compound, symmetry, case, theory, result
rhombohedral RuIrSi4, "R-3m, No. 166", "+1% biaxial strain in the (0001) plane, other dimensions held", DFT-PBE, avg. NN distance r_NN 2.475 Å; d_min(Si–first shell) 2.466 Å; longest center-to-vertex distance in the Si coordination polyhedron 2.505 Å
trigonal CoAg2Al3, "P3m1, No. 156", "-3% uniaxial strain along [1-100], other dimensions held", DFT-PBE, avg. NN distance r_NN 2.604 Å; d_min(Al–first shell) 2.419 Å; longest center-to-vertex distance in the Al coordination polyhedron 2.886 Å